Simulation summary

LaPdCrO6 (space group P-31c); r2SCAN; local magnetic moment on Pd -0.03 μ_B; local magnetic moment on Cr 1.03 μ_B; local magnetic moment on O -0.03 μ_B
TlSrPuBr$_{6}$ (space group P$\bar{3}$1c, #163); r²SCAN+U; local magnetic moment on Pu 4.81 μ_B